DFT results

formula & symmetry & case & method & remark & result \\
\hline
CaSr₂O₃ & P3̄m1 & europium-on-calcium substitution & r²SCAN with HSE06 band edges & - & PL FWHM (300 K, hole capture, initial charge 0) 0.60 eV \\
Al2O3 & Pbcn & interstitial Al & r²SCAN with HSE06 band edges & further charges may be stable & PL FWHM (300 K, hole capture, initial charge +2) 0.95 eV \\
cubic ZrBaO₃ & - & missing oxygen atom & r²SCAN with HSE06 band edges & further charges may be stable & PL FWHM (300 K, hole capture, initial charge +1) 0.59 eV \\
ordered Sr₀.₅Ca₀.₅Te₀.₅Se₀.₅ & R3m & missing calcium atom & r²SCAN+rVV10 with HSE06 band edges & - & PL FWHM (300 K, electron capture, initial charge -1) 0.33 eV \\
3R-WSe₂ & R3m & missing selenium atom, site 3a at 0 0 0.25 & r²SCAN+rVV10 with HSE06 band edges & - & PL FWHM (300 K, hole capture, initial charge -1) 0.19 eV \\
ordered Mg₀.₂₅Zn₀.₇₅O & Cm & missing magnesium atom & r²SCAN with HSE06 band edges & further charges may be stable & PL FWHM (300 K, electron capture, initial charge -1) 0.52 eV \\
normal spinel TiMg₂O₄ & - & lithium-on-magnesium substitution & r²SCAN with HSE06 band edges & further charges may be stable & PL FWHM (300 K, electron capture, initial charge 0) 0.70 eV \\
delta-GeS₂ & I4₁/acd & chlorine-on-sulfur substitution, site 16d at 0 0.25 0.01 & r²SCAN+rVV10 with HSE06 band edges & - & PL FWHM (300 K, hole capture, initial charge 0) 0.54 eV \\